First-principles data

Q: What does LMBJ give for SnSi<sub>3</sub> in P-4m2 (-1.5% uniaxial strain along [100])?
A: The calculated E<sub>gap</sub> is 0.6 eV.